{"compound": "MgLa2Al", "space_group": "P4/mmm", "system": "(110) surface, 8.0 Å film", "method": "TASK", "remark": "doubtful: the cells may differ in a second way, such as a distortion that only some of them made, so their differences needn't come from the stated change", "D(E) averaged from about 0.2 eV below to about 0.2 eV above E_F [states/eV per atom]": 0.705}
{"compound": "cubic AgAuSn(110) surface", "space_group": "F-43m", "system": "thickness t = 9.0 Å", "method": "mBEEF", "remark": "doubtful", "D(E) averaged from about 0.2 eV below to about 0.2 eV above E_F [states/eV per atom]": 0.278}
{"compound": "orthorhombic Ti3TaMo8(001) surface", "space_group": "Immm", "system": "thickness t = 14.3 Å", "method": "GGA-PBEsol", "D(E) averaged from about 0.2 eV below to about 0.2 eV above E_F [states/eV per atom]": 0.983}
{"compound": "rhombohedral Ti6GaN(11-20) surface", "space_group": "R-3", "system": "thickness t = 3.8 Å", "method": "GGA-PBEsol", "D(E) averaged from about 0.2 eV below to about 0.2 eV above E_F [states/eV per atom]": 1.422}
{"compound": "rhombohedral Ti2Pt3Cu3(10-10) surface", "space_group": "R32", "system": "thickness t = 10.1 Å", "method": "HSE", "D(E) averaged from about 0.2 eV below to about 0.2 eV above E_F [states/eV per atom]": 0.373}
{"compound": "TiIrCoAl", "space_group": "P4mm", "system": "(110) surface, 4.3 Å film", "method": "SG4", "D(E) averaged from about 0.2 eV below to about 0.2 eV above E_F [states/eV per atom]": 0.758}
{"compound": "hexagonal Y3MnAl3Si2(10-10) surface", "space_group": "P-62m", "system": "thickness t = 17.7 Å", "method": "GGA-PBEsol", "remark": "not the ground state", "D(E) averaged from about 0.2 eV below to about 0.2 eV above E_F [states/eV per atom]": 0.596, "degree of spin polarisation around E_F [%]": -50.44, "largest local magnetic moment (spin contribution) [μ_B]": 2.386}
{"compound": "U2PN2", "space_group": "P-3m1", "system": "(11-20) surface, 3.7 Å film", "method": "LDA", "D(E) averaged from about 0.2 eV below to about 0.2 eV above E_F [states/eV per atom]": 2.439, "degree of spin polarisation around E_F [%]": 87.91, "largest local magnetic moment (spin contribution) [μ_B]": 1.044}
{"compound": "hexagonal Sr6RhGa2", "space_group": "P-62m", "method": "BEEF-vdW", "D(E) averaged from about 0.2 eV below to about 0.2 eV above E_F [states/eV per atom]": 0.648}
{"compound": "tetragonal Ta3Al2(100) surface", "space_group": "P4/mbm", "system": "thickness t = 6.9 Å", "method": "WC", "D(E) averaged from about 0.2 eV below to about 0.2 eV above E_F [states/eV per atom]": 0.796}
{"compound": "monoclinic Zr3Ta2C5(100) surface", "space_group": "C2/m", "system": "thickness t = 4.7 Å", "method": "GGA-PBEsol", "D(E) averaged from about 0.2 eV below to about 0.2 eV above E_F [states/eV per atom]": 0.925}
{"compound": "VO (vanadium monoxide)", "system": "slab model of the (11-20) surface, approx. thickness 9 Å, S instead of the outermost O", "method": "r²SCAN", "remark": "doubtful: the cells may be in different spin or electronic states, so their differences needn't come from the stated change", "D(E) averaged from about 0.2 eV below to about 0.2 eV above E_F [states/eV per atom]": 0.666}
{"compound": "cubic ZrAu2Ga(110) surface", "space_group": "Fm-3m", "system": "thickness t = 7.0 Å", "method": "HISS", "remark": "doubtful", "D(E) averaged from about 0.2 eV below to about 0.2 eV above E_F [states/eV per atom]": 0.438}
{"compound": "trigonal TaWMo2C4", "space_group": "P3m1", "method": "LDA", "D(E) averaged from about 0.2 eV below to about 0.2 eV above E_F [states/eV per atom]": 0.349}
{"compound": "tetragonal Ir8Pd(100) surface", "space_group": "I4/mmm", "system": "thickness t = 8.1 Å", "method": "LDA", "D(E) averaged from about 0.2 eV below to about 0.2 eV above E_F [states/eV per atom]": 1.295}
{"compound": "rhombohedral FePt3Ni3", "space_group": "R3m", "method": "GGA-PBEsol", "D(E) averaged from about 0.2 eV below to about 0.2 eV above E_F [states/eV per atom]": 1.269, "degree of spin polarisation around E_F [%]": -56.38, "largest local magnetic moment (spin contribution) [μ_B]": 2.807}